Computed values

Crystal; Space group; Case; Functional; Remark; Result
Ti3In; Cmcm, orthorhombic; -; r2SCAN; doubtful: the average over energy may be far from the value at the Fermi level itself, and can even change the other way; electronic DOS in a window of about ±0.2 eV centered on the Fermi energy 0.865 states/eV per atom
HfNbCoGe2; C2/m; -; OFR2; -; electronic DOS in a window of about ±0.2 eV centered on the Fermi energy 0.512 states/eV per atom
FeCuS3; R-3, rhombohedral; -; HSE06; -; "electronic DOS in a window of about ±0.2 eV centered on the Fermi energy 0.397 states/eV per atom; max. atomic spin moment ms 2.080 μB"
Ba2InP2; Cmc2_1, orthorhombic; (001) biaxial strain, ε = +1.5%; PBEsol; doubtful; electronic DOS in a window of about ±0.2 eV centered on the Fermi energy 0.337 states/eV per atom
ordered In0.5Al0.5S; C2/m, monoclinic; -; rev-vdW-DF2; -; "electronic DOS in a window of about ±0.2 eV centered on the Fermi energy 0.074 states/eV per atom; energy relative to the I4/mcm phase 59.98 meV per atom"
TaPt2S2Se4; P3m1, trigonal; [11-20] axis strained uniaxially by +1%; MS-B86bl; -; electronic DOS in a window of about ±0.2 eV centered on the Fermi energy 0.253 states/eV per atom
Ti6PdSe2; P-62m, hexagonal; -; N12; -; electronic DOS in a window of about ±0.2 eV centered on the Fermi energy 0.613 states/eV per atom
Na3MoO4; I-42m, tetragonal; at the lattice parameters of Na3CrO4; TM; -; "electronic DOS in a window of about ±0.2 eV centered on the Fermi energy 0.161 states/eV per atom; spin polarization near EF 81.72 %; max. atomic spin moment ms 0.658 μB"
Sc4AuNi2Zn; R-3m; -; HSE06; -; electronic DOS in a window of about ±0.2 eV centered on the Fermi energy 0.586 states/eV per atom
RhPd8; I4/mmm, tetragonal; (001) biaxial strain, ε = +0.75%; SCAN+rVV10; -; electronic DOS in a window of about ±0.2 eV centered on the Fermi energy 2.076 states/eV per atom
Ru7Ni; Pmmm; -; r2SCAN; -; electronic DOS in a window of about ±0.2 eV centered on the Fermi energy 0.978 states/eV per atom
Zr2Ru3PtSi2Ge; Amm2, orthorhombic; -; r2SCAN; doubtful: the average over energy may be far from the value at the Fermi level itself, and can even change the other way; electronic DOS in a window of about ±0.2 eV centered on the Fermi energy 0.549 states/eV per atom